Computed values

r²SCAN gives Cd(SO2)2(AsF6)2 [Fdd2, orthorhombic] an energy spacing of the two uppermost valence bands of 0.00 eV. r2SCAN+rVV10 predicts that Al(HPO4)(H2PO4)·H2O [P21/c, monoclinic] has an Al 3p PDOS per atom integrated over occupied states of 0.8, an occupied Al 3p band center relative to the valence band maximum of -5.24 eV, a H 1s PDOS per atom integrated over occupied states of 0.4, an occupied H 1s band center relative to the valence band maximum of -7.14 eV, a P 3p PDOS per atom integrated over occupied states of 1.1 and an occupied P 3p band center relative to the valence band maximum of -5.34 eV.